r2SCAN gives a (221)-oriented Zn$_4$Be$_3$Si$_3$O$_{12}$ surface (P$\bar{4}$3n) (remark: may be polar) a surface energy γ of 1.1 J m⁻².